Crystal	Space group	Functional	Result
Ca2Zn3Si	Fmmm	r2SCAN meta-GGA	average Bader charge of Ca 1.37 e; average Bader charge of Zn -0.53 e; average Bader charge of Si -1.16 e
Zr3Rh2Cu	Cmmm, No. 65	r2SCAN meta-GGA	average Bader charge of Zr 1.49 e; average Bader charge of Rh -1.70 e; average Bader charge of Cu -1.08 e